DFT results

compound; symmetry; system; theory; remark; minimum H ion energy to give the threshold recoil (for any lasting damage) [eV]; minimum He ion energy to give the threshold recoil (for any lasting damage) [eV]; minimum B ion energy to give the threshold recoil (for any lasting damage) [eV]; minimum F ion energy to give the threshold recoil (for any lasting damage) [eV]; minimum Ar ion energy to give the threshold recoil (for any lasting damage) [eV]; minimum As ion energy to give the threshold recoil (for any lasting damage) [eV]
silica; -; recoiling Si atom, α-quartz phase, primary knock-on atom with 4 bonds to O, 180 atoms, T = 0 K, initial velocity along [-0.06 -0.94 1 0.29] at 48° to one of its bond vectors, aimed 1.2 Å off the O atom 1.1 Å ahead; r²SCAN molecular dynamics; "this method missed its lab check in oxides; from the kinematics of one head-on collision with a free atom"; 256; 78.3; 42.6; 35.5; 35.3; 43.1
Al2O3; -; recoiling Al atom, corundum structure, bonded to 6 O, 190-atom cell at 0 K, kicked along [0.22 -0.47 0.25 1], 41° from pointing at a bonded neighbour, on a line that passes 0.7 Å from the Al atom 2.6 Å ahead; r²SCAN molecular dynamics; "this method missed its lab check in oxides; not every stronger kick left damage; from the kinematics of one head-on collision with a free atom"; 269; 83.1; 45.8; 38.6; 38.9; 48.0
boron nitride; -; recoiling B atom, hexagonal BN structure, atom with 3 N neighbours, 192 atoms at 0 K, lattice from r2SCAN+rVV10, recoil direction [-0.54 -0.46 1 0.4] (43° from a bond), passing 0.8 Å from the B atom 5.0 Å along the path; r²SCAN molecular dynamics; "not checked against measurements; from the kinematics of one head-on collision with a free atom"; 99.7; 39.4; 31.1; 33.6; 46.4; 70.6
hafnium oxide; -; recoiling O atom, monoclinic (baddeleyite), β = 99° with a < b < c, 3-coordinated by Hf, N = 192, T = 0 K, recoil direction d = [-0.48 0.21 1], 46° from the direction to a bonded neighbour, 1.1 Å miss distance from the O atom 2.5 Å ahead; r²SCAN molecular dynamics; "this method missed its lab check in oxides; the pseudopotentials are a few % off in the closest collision; from the kinematics of one head-on collision with a free atom"; 380; 132; 88.1; 85.4; 104; 146
WSe2; -; recoiling W atom, 2H polytype, bonded to 6 Se, 150-atom cell at 0 K, at r2SCAN+rVV10's lattice, kicked about 3° off [0001], 48° from pointing at a bonded neighbour, on a line that passes 0.2 Å from the Se atom 4.9 Å ahead; r²SCAN molecular dynamics; "not checked against measurements; from the kinematics of one head-on collision with a free atom"; 756; 197; 78.2; 48.3; 28.0; 19.9
gallium phosphide; No. 216; recoiling P atom, coordination 4 Ga, 144-atom box, 0 K, recoil angle ≈3° to [100] and 52° to a PKA-to-neighbor bond vector, impact parameter b = 1.8 Å for Ga 4.2 Å ahead; r²SCAN molecular dynamics; "not checked against measurements; from the kinematics of one head-on collision with a free atom"; 102; 30.8; 16.3; 13.3; 12.7; 15.1